{"compound": "WTeMo2O12", "space_group": "Imm2", "method": "LDA", "remark": "doubtful: the cell and its end members may not have kept one structure", "excess enthalpy over a mechanical mixture of Imma WMoO₆ and Imma TeMoO₆ [meV atom⁻¹]": -4.857}